## ErOs2 in Fd-3m
PBEsol+U results
total magnetic moment per atom: 0.98 μ_B/atom
measured: ErOs2 (P63/mmc): saturation moment per atom 1.77 μB

## AuMnO2 in R-3m, No. 166
BLYP results
total magnetic moment per atom: 1.00 μ_B/atom

## GdLiS2 in R-3m, No. 166, in the GdInS2 lattice
revPBE0 results
total magnetic moment per atom: 1.75 μ_B/atom

## CrAlF6 in Fm-3m, No. 225
PBEsol results
total magnetic moment per atom: 0.38 μ_B/atom